Cu2CdZnO4 in P4/mmm
functional: PBEsol
elastic constant C33: 230.9 GPa
elastic constant C44: 48.72 GPa
Poisson's ratio (Hill average): 0.384
longitudinal speed of sound in a polycrystal: 5.664 km/s
transverse speed of sound in a polycrystal: 2.461 km/s
elastic Debye temperature: 378.7 K